RPBE//rev-vdW-DF2 predicts that CH3CH(a) → CH3C(a) + H(a) on the Ru(10-15) facet has an activation barrier from the adsorbed reactant of 0.32 eV.
r2SCAN+rVV10//rev-vdW-DF2 gives the reaction SiF2CH3* → SiFCH3* + F* on Mo(110) (remark: the same calculation in rev-vdW-DF2 missed its lab check) an activation barrier from the adsorbed reactant of 0.57 eV.